Simulation summary

At the GGA-PBE level, the Bi_Si defect (next to 2 Ge, 1 Pb and 1 Si) in PbSi3Ge4 (Pm) (doped with 8.33% bismuth) shows a lattice constant a of 7.234 Å, a lattice parameter b of 4.147 Å, a lattice parameter c of 7.174 Å, a mean dopant–neighbour distance over the 4 closest atoms of 2.805 Å and a change in average atomic volume of 3.288 %.

At the GGA-PBE level, Hf2Zr2N3 (R3m) shows a lattice constant a of 3.220 Å, a lattice parameter c of 31.95 Å, a density ρ of 10.09 g/cm3, an average nearest-neighbor distance of 2.264 Å and a shortest nearest-neighbor distance of 2.237 Å.

At the GGA-PBEsol level, a nanosheet of WSeTe shows a lattice constant a of 3.381 Å and a thickness t measured between outermost atomic centres of 3.488 Å.

At the r²SCAN level, the Si_Al defect (site 1 of 2) in rhombohedral Al4C3 (substituted fraction x = 1/16) shows a lattice constant a of 3.325 Å, a lattice parameter c of 24.76 Å, a mean dopant–neighbour distance over the 4 closest atoms of 1.914 Å and a change in average atomic volume of -1.235 %.